Computed values

rev-vdW-DF2 run on PtSSe (#6), freestanding sheet, 1-layer-thick film finished: ionization potential (IP) = 5.9 eV